Simulation summary

RPBE//rev-vdW-DF2 gives MoO$_2$(NH$_3$)Cl$_2$* dissociation to MoO$_2$(NH$_3$)Cl* and Cl* on the Mo/N termination of β-Mo$_2$N(001) an intrinsic activation energy of the surface step, from the adsorbed reactant of 0.36 eV.
transition-state theory on r2SCAN+rVV10 gives the reaction O-H* + Ru(EtCp)2 → O-Ru(EtCp)* + EtCpH (Ru(EtCp)2 = bis(ethylcyclopentadienyl)ruthenium) at a full inhibitor layer of aniline (bound by aniline + OH* → C6H6N* + H2O; 3.6 per nm²), less one molecule per cell, on wurtzite CoO(0001) with 5.7 bridging OH per nm² (a model of native cobalt oxide) (1.40 nm² cell, gas at 10 Pa) (remark: not checked against measurements; the reference layer relaxed to a lower form; with estimated vibrations) a log10 of the site-normalized net reaction rate in s⁻¹ at 150 °C, with competing channels neglected of -27.3, a log10 of the site-normalized net reaction rate in s⁻¹ at 250 °C, with competing channels neglected of -22.3 and a log10 of the site-normalized net reaction rate in s⁻¹ at 350 °C, with competing channels neglected of -18.8.
HSE06 (partly with r2SCAN force constants) + T-matrix and Boltzmann transport gives a substitutional Sn impurity at the Ga site (Sn$_\text{Ga}$) in monoclinic Ga$_2$O$_3$ (octahedral Ga site, charge +1, no free-carrier scattering, 1e20 defects/cm³, averaged over directions) (remark: the same calculation in r2SCAN missed its lab check on dopants that give free carriers; the defect's scattering is probably a little low) a lattice thermal conductivity κ$_L$ at 200 K of 25.2 W m⁻¹ K⁻¹, a lattice thermal conductivity κ$_L$ at 400 K of 11.2 W m⁻¹ K⁻¹ and a lattice thermal conductivity κ$_L$ at 600 K of 7.36 W m⁻¹ K⁻¹.
HSE06 ΔSCF on r2SCAN+rVV10 geometries predicts that a C atom (in a molecule with no bond to the surface; bonded to 2 O and C) of intact adsorbed tBuCOOH on SiO$_2$ (amorphous, 4.1 surface OH per nm²) (coverage 0.69 per nm²) (remark: its lab check passed, but had no case like this; one small patch, and a learned potential made the glass; the surface is metastable, as it has a lower form; less sure, as electrons probably drifted into a level that the hole pulls down) has a C 1s binding energy (referenced to the vacuum level of the adsorbate-free surface, calibrated to one measured line) of 294.99 eV.
ωB97M-V//ωB97X-D3(BJ) predicts that gaseous Te(CF3)2 (name: bis(trifluoromethyl)tellurium) (remark: not checked against measurements) has a vertical ionization energy of 9.65 eV, an adiabatic IP of 9.38 eV, a VEA of 0.29 eV, an AEA of 1.21 eV and a vertical photodetachment energy of the anion of 3.09 eV.
detailed balance with unit sticking on rev-vdW-DF2 predicts that CF$_4$/Ir(111) (remark: this method missed its lab check on binding energies) has a log10 k$_{des}$(200 °C) in s⁻¹ of 13.4, a log10 k$_{des}$(300 °C) in s⁻¹ of 13.5 and a log10 k$_{des}$(400 °C) in s⁻¹ of 13.5.
one-shot HSE06 on r2SCAN+rVV10 orbitals and geometries predicts that an unsupported 2-cation-layer Hf$_{0.5}$Zr$_{0.5}$O$_2$ (010) slab cleaved from the monoclinic P21/c phase (Hf and Zr in alternate planes, bare) (remark: not checked against measurements; it may have no barrier to the lower form; only metastable) has an E$_{surf}$ (mean of both faces) of 2.1 J m⁻² and an energy with respect to the bulk monoclinic (P21/c) phase of 1703.4 meV per cation.
r2SCAN+rVV10 predicts that a single Cl adatom on Al(111) has a d$_{TS}$(ad–Al), shortest, lowest-barrier hop of 2.45 Å, a height above the topmost atom of the clean surface at the saddle point of the lowest-barrier hop of 2.14 Å and a magnitude of the Hirshfeld atomic spin population N↑ − N↓ of the adatom at the easiest hop's saddle point of 0.00 Bohr magnetons.